Calculated properties

Within at 0 K, r2SCAN+rVV10, BNH2 (space group R3m) is found to have a largest clamped electro-optic coefficient of 3.84 pm/V, a largest product of refractive index cubed and clamped Pockels coefficient of 23.5 pm/V and a clamped n³r/ε in the optimal direction (ε parallel to the applied field) of 6.51 pm/V. Sr2ScHO3 (space group I4mm) was studied in at 0 K, r2SCAN, where its largest clamped electro-optic coefficient equals 7.33 pm/V, its highest ratio of constant-strain n³r to relative permittivity along the field equals 2.01 pm/V and its clamped (n³r)_max equals 53.5 pm/V. Within at 0 K, r2SCAN+rVV10, AgAlCl4 (space group I-4) is found to have a largest clamped electro-optic coefficient of 4.10 pm/V, a clamped (n³r)_max of 19.1 pm/V and a highest ratio of constant-strain n³r to relative permittivity along the field of 4.13 pm/V. Within at 0 K, PBEsol, KAcZr2O6 (space group Cm) is found to have a largest clamped electro-optic coefficient of 8.59 pm/V, a largest product of refractive index cubed and clamped Pockels coefficient of 91.1 pm/V and a highest ratio of constant-strain n³r to relative permittivity along the field of 2.84 pm/V. Within at 0 K, r2SCAN, NaLuTi2O6 (space group Pmn2_1) is found to have a largest clamped electro-optic coefficient of 37.23 pm/V, a clamped n³r/ε in the optimal direction (ε parallel to the applied field) of 9.87 pm/V and a largest product of refractive index cubed and clamped Pockels coefficient of 450.0 pm/V. Within at 0 K, r2SCAN, Ba2MoO3F4 (space group Cc) is found to have a largest clamped electro-optic coefficient of 22.97 pm/V, a clamped (n³r)_max of 150.0 pm/V and a highest ratio of constant-strain n³r to relative permittivity along the field of 7.83 pm/V. Within at 0 K, r2SCAN, AgHS (space group R3m) is found to have a largest clamped electro-optic coefficient of 7.19 pm/V, a largest product of refractive index cubed and clamped Pockels coefficient of 104.4 pm/V and a clamped n³r/ε in the optimal direction (ε parallel to the applied field) of 12.60 pm/V. NaI3Br3 (space group P1) was studied in at 0 K, r2SCAN, where its largest clamped electro-optic coefficient equals 13.93 pm/V, its largest product of refractive index cubed and clamped Pockels coefficient equals 108.7 pm/V and its highest ratio of constant-strain n³r to relative permittivity along the field equals 20.77 pm/V. Within at 0 K, r2SCAN, NaSbP2Se6 (space group P21) is found to have a largest clamped electro-optic coefficient of 13.63 pm/V, a largest product of refractive index cubed and clamped Pockels coefficient of 254.0 pm/V and a highest ratio of constant-strain n³r to relative permittivity along the field of 20.46 pm/V. Hg2I2ClF (space group Cm) was studied in at 0 K, r2SCAN+rVV10, where its largest clamped electro-optic coefficient equals 7.46 pm/V, its largest product of refractive index cubed and clamped Pockels coefficient equals 58.7 pm/V and its clamped n³r/ε in the optimal direction (ε parallel to the applied field) equals 6.13 pm/V. LuAlO3 (space group R3c) was studied in at 0 K, r2SCAN, where its largest clamped electro-optic coefficient equals 3.86 pm/V, its clamped (n³r)_max equals 28.1 pm/V and its highest ratio of constant-strain n³r to relative permittivity along the field equals 1.03 pm/V. Within at 0 K, the Pockels tensor, RbNa8Ga3P6 (space group Pnma) is found to have a largest clamped electro-optic coefficient of 0.00 pm/V, a clamped n³r/ε in the optimal direction (ε parallel to the applied field) of 0.00 pm/V and a largest product of refractive index cubed and clamped Pockels coefficient of 0.00 pm/V.